crystal & symmetry & case & theory & remark & result \\
\hline
cubic MgSc$_2$Au & Fm$\bar{3}$m, #225 & - & HSE06 & - & density of states within about 0.2 eV of the Fermi level 0.485 states/eV per atom; mean Fermi velocity 5.323 10⁵ m/s; shear modulus (Hill average) 43.52 GPa; Young's modulus (Hill average) 110.5 GPa; elastic constant C11 113.9 GPa; elastic constant C12 63.03 GPa \\
monoclinic Ca$_2$LaTaO$_6$ & C2/m, #12 & - & r2SCAN & without LO-TO splitting & highest zone-center phonon 774 cm-1 \\
tetragonal YSi$_2$TaO$_8$ & I$\bar{4}$, #82 & - & PBEsol & - & formation energy -3.01 eV/atom \\
BaMnGe & P4/nmm & at 3 GPa & PBEsol & without LO-TO splitting & highest zone-center phonon 271 cm-1 \\